Calculated properties

According to r2SCAN+rVV10, the reaction PH3(g) → PH2* + H* (dissociative adsorption) at two neighbouring atoms of a step's edge (bare Si and bare Si) on otherwise H-covered 4H-SiC(000-1) with bilayer steps (2.62 nm² cell) has a P-Si bond length of the newly formed bond in the product of 2.30 Å and a H-Si bond length of the newly formed bond in the product of 1.50 Å.
According to r2SCAN+rVV10, the reaction P(SiH3)3(g) → P(SiH3)2* + SiH3* (dissociative adsorption; the two halves go to the two atoms of one dimer) at whichever two nearby dimer atoms give the lowest path (bare Si and bare Si) on clean Si(001)-2x1 (periodic surface cell, 2.36 nm²) has a P-Si bond length of the newly formed bond in the product of 2.28 Å and a bond distance of the new Si-Si bond in the product state of 2.34 Å.